DFT results

With GGA-PBEsol, we obtain for a sheet of Sc2C2IBr an electronic density of states near the Fermi level (within about 0.2 eV) of 0.332 states/eV per atom.
With GGA-PBE, we obtain for Na2LiSc3S6 in P2/m an average volume per atom of 19 Å³/atom.
Calculations on ordered CdS0.25Se0.75 in P3m1 with r²SCAN yield a theoretical direct gap Eg,dir of 1.138 eV.
With SevenNet-l3i5 (machine-learned potential), we obtain for ordered Cd0.5Zn0.5O in P3m1 a formation enthalpy of -1.2 eV atom⁻¹.